Ba2ScTaO6 (I4/m, No. 87), on the lattice of Sr2ScTaO6
functional: DFT-r2SCAN
static permittivity: 28